DFT results

At the rev-vdW-DF2 level, the band of the bend of SiH bonded to two N and O (the higher in wavenumber of 2 such; one mode per cell) at the reacting site after the step Hf-O-H* + SiH(NMe2)3 → Hf-O-SiH(NMe2)2* + HNMe2 (earlier: HfCl4 binds at O-H and loses Cl as HCl, then H2O replaces the grafted group's Cl with OH, releasing HCl (three times)) on OH-terminated α-cristobalite SiO₂(101) with 4.9 single Si-OH groups per nm² (1.6 nm² per periodic cell) (remark: not checked against measurements; the product may have lower forms) shows a surface-normal component of the infrared intensity per cell of 20 km/mol.